Simulation summary

We ran r2SCAN+rVV10 on hexafluorobutadiene adsorbed on Mo(110), with half a layer of O in threefold hollows (2×1) (associative (non-dissociative) adsorption at 0.89 nm⁻²) (remark: a bond of the surface opens) and found that its shortest adsorbate–surface F–Mo distance is 2.33 Å, its shortest adsorbate–surface C–Mo distance is 2.23 Å, its maximum change in C–C bond length upon adsorption is 0.160 Å and its maximum adsorption-induced C–F bond length change is 0.128 Å.